{"compound": "Hf3Al2B4", "space_group": "R32", "method": "OFR2", "remark": "doubtful: the cell and its end members may not have kept one structure", "energy of mixing from HfB2 and HfAl2 in the P6/mmm structure [meV/atom]": 279.0}